compound & system & functional & remark & log10 of the desorption rate constant in s⁻¹ (200 °C) & log10 of the desorption rate constant in s⁻¹ (300 °C) & log10 of the desorption rate constant in s⁻¹ (400 °C) \\
\hline
HCN adsorbed on the (010) surface of ScSi with mixed Sc/Si termination (lattice parameters c < a < b) & - & detailed balance with unit sticking on rev-vdW-DF2 & this method missed its lab check on binding energies & -2.2 & 1.1 & 3.3 \\
WOCl/W(110) & - & detailed balance with unit sticking on optB88-vdW//rev-vdW-DF2 & the same calculation in rev-vdW-DF2 missed its lab check on binding energies & -50.1 & -38.1 & -29.7 \\
CH$_3$C(CH$_2$)NH$_2$ adsorbed on the (111) facet of NiSi$_2$ with Si as the terminating layer & - & detailed balance with unit sticking on rev-vdW-DF2 & this method missed its lab check on binding energies & 5.7 & 7.7 & 9.0 \\
Al(MeCp)(CH3)2 adsorbed on Al/Sc-terminated Al3Sc(111) & - & detailed balance with unit sticking on r²SCAN+rVV10//rev-vdW-DF2 & the same calculation in rev-vdW-DF2 missed its lab check on binding energies; some starts fell apart, so it may be short-lived & 2.8 & 5.6 & 7.5 \\
CH$_3$C(CH$_2$)CH$_3$/Mo(111) & - & detailed balance with unit sticking on optB88-vdW//rev-vdW-DF2 & the same calculation in rev-vdW-DF2 missed its lab check on binding energies & 3.3 & 5.7 & 7.4 \\
AlBrI2 adsorbed on Al-terminated Al3Ti(110) & - & detailed balance with unit sticking on RPBE//rev-vdW-DF2 & the same calculation in rev-vdW-DF2 missed its lab check on binding energies & 4.0 & 6.3 & 7.9 \\
SiH2F2 adsorbed on Mo/Si-terminated tetragonal MoSi2(110) & - & detailed balance with unit sticking on r²SCAN+rVV10//rev-vdW-DF2 & the same calculation in rev-vdW-DF2 missed its lab check on binding energies & 1.2 & 3.8 & 5.7 \\
SiFI3 on the Si-terminated (111) surface of CoSi2 & - & detailed balance with unit sticking on optB88-vdW//rev-vdW-DF2 & the same calculation in rev-vdW-DF2 missed its lab check on binding energies & 9.6 & 10.9 & 11.7 \\
SiBr$_2$ adsorbed on Si-terminated t-WSi$_2$(112) & - & detailed balance with unit sticking on RPBE//rev-vdW-DF2 & the same calculation in rev-vdW-DF2 missed its lab check on binding energies & 2.6 & 5.1 & 6.8 \\
Si-terminated IrSi(011) with adsorbed cyclo[CH(SiI$_3$)CHCHCHCH] (axes b < a < c) & - & detailed balance with unit sticking on optB88-vdW//rev-vdW-DF2 & the same calculation in rev-vdW-DF2 missed its lab check on binding energies & 0.8 & 4.2 & 6.5 \\
CH$_2$CHCHCCH$_2$ adsorbate on a Ni/Si-terminated NiSi(010) slab (bulk axes b < a < c) & - & detailed balance with unit sticking on optB88-vdW//rev-vdW-DF2 & the same calculation in rev-vdW-DF2 missed its lab check on binding energies & -14.1 & -8.1 & -4.0 \\
HCHO adsorbed on the (110) facet of Mo$_3$Si with Si as the terminating layer & - & detailed balance with unit sticking on rev-vdW-DF2 & this method missed its lab check on binding energies & 4.1 & 6.3 & 7.9 \\
PH$_3$/Ru(0001) & - & detailed balance with unit sticking on rev-vdW-DF2 & this method missed its lab check on binding energies; some starts fell apart, so it may be short-lived & -1.2 & 1.6 & 3.6 \\
CH$_2$CO/Ir(111) & - & detailed balance with unit sticking on RPBE//rev-vdW-DF2 & the same calculation in rev-vdW-DF2 missed its lab check on binding energies & 9.8 & 11.3 & 12.2 \\
N2H4 adsorbed on Mo/N-terminated β-Mo2N(001) & - & detailed balance with unit sticking on rev-vdW-DF2 & this method missed its lab check on binding energies & -1.1 & 2.0 & 4.3 \\
CH$_3$ adsorbed on the (110) facet of Al$_3$Ta with Al as the terminating layer & - & detailed balance with unit sticking on optB88-vdW//rev-vdW-DF2 & the same calculation in rev-vdW-DF2 missed its lab check on binding energies & -6.3 & -2.6 & 0.0 \\
Rh(MeCp)(chd) adsorbed on Rh(111) & chd: 1,3-cyclohexadiene & detailed balance with unit sticking on rev-vdW-DF2 & this method missed its lab check on binding energies & 3.0 & 5.4 & 7.1 \\
CH$_3$CHCHC(CH$_3$)O adsorbed on the (100) facet of RuAl with Al as the terminating layer & - & detailed balance with unit sticking on r²SCAN+rVV10//rev-vdW-DF2 & the same calculation in rev-vdW-DF2 missed its lab check on binding energies & -9.2 & -4.3 & -0.9 \\
Al(C$_2$H$_5$)$_2$Cl adsorbed on Al-terminated theta-CuAl$_2$(001) & - & detailed balance with unit sticking on r²SCAN+rVV10//rev-vdW-DF2 & the same calculation in rev-vdW-DF2 missed its lab check on binding energies & 1.1 & 3.9 & 5.9 \\
Ru(CO)$_4$ adsorbed at the Ru/Si-terminated (110) face of CsCl-type RuSi & - & detailed balance with unit sticking on rev-vdW-DF2 & this method missed its lab check on binding energies & -16.8 & -10.8 & -6.5 \\
adsorbed CH$_3$ on Si–Ti-terminated C54-TiSi$_2$(131) (lattice constants ordered a < b < c) & - & detailed balance with unit sticking on optB88-vdW//rev-vdW-DF2 & the same calculation in rev-vdW-DF2 missed its lab check on binding energies & -6.7 & -2.7 & 0.2 \\
SiClI$_3$ adsorbed on the Co/Si termination of CoSi(100) & - & detailed balance with unit sticking on RPBE//rev-vdW-DF2 & the same calculation in rev-vdW-DF2 missed its lab check on binding energies; an adsorbate has partly split & 4.7 & 6.9 & 8.3 \\
CHCOH adsorbed on Cu(111) & - & detailed balance with unit sticking on rev-vdW-DF2 & this method missed its lab check on binding energies & -2.3 & 1.1 & 3.6 \\
Al(CH$_3$)ClF adsorbed on Al-terminated γ-TiAl(110) & - & detailed balance with unit sticking on r²SCAN+rVV10//rev-vdW-DF2 & the same calculation in rev-vdW-DF2 missed its lab check on binding energies; the slab's lower magnetic state isn't used & -3.3 & 0.3 & 2.8 \\